{"compound": "amorphous SiO₂ with 4.1 OH/nm²", "system": "MoOCl4 adsorbed on a full inhibitor layer of butylphosphonic acid (bound by BuPO3H2 + OH* → PC4H10O3* + H2O; 3.4 per nm²), in-plane cell area 1.45 nm²", "method": "r2SCAN+rVV10", "remark": "not checked against measurements; one patch of a glass that a learned potential made; the slab has a lower form", "molecular adsorption energy (negative if bound) [eV]": -0.88}
{"compound": "amorphous Si₃N₄ with surface densities of 4.3 NH₂ and 4.3 NH per nm²", "system": "tetraisopropoxohafnium adsorbed, in-plane cell area 2.33 nm²", "method": "rev-vdW-DF2//r2SCAN+rVV10", "remark": "not checked against measurements; one patch of a glass that a learned potential made; the slab has a lower form", "molecular adsorption energy (negative if bound) [eV]": -1.73}
{"compound": "(2×2)-O/Ru(0001) with 1/4 ML of O at hcp sites", "system": "tetrakis(dimethylamido)hafnium adsorbed, in-plane cell area 1.01 nm²", "method": "rev-vdW-DF2//r2SCAN+rVV10", "remark": "not checked against measurements; crowded by its periodic images", "molecular adsorption energy (negative if bound) [eV]": -2.64}
{"compound": "clean W(110)", "system": "(cyclopentadienyl)tris(dimethylamido)hafnium adsorbed on a full inhibitor layer of benzaldehyde (bound by benzaldehyde → C7H5O* + ½ H2; 2.0 per nm²), in-plane cell area 1.48 nm²", "method": "r2SCAN+rVV10", "remark": "not checked against measurements", "molecular adsorption energy (negative if bound) [eV]": -1.00}